Calculated properties

## baddeleyite-type HfO₂, fluorine in an interstitial position (Fᵢ), M_tot = 1 μ_B at q = 0, M_tot = 0 μ_B at q = -1, metastable state at q = 0
r²SCAN results
remark: the host also self-traps holes; such energies were too low in their lab check
vertical photoionisation energy for hole release from charge state 0: 2.08 eV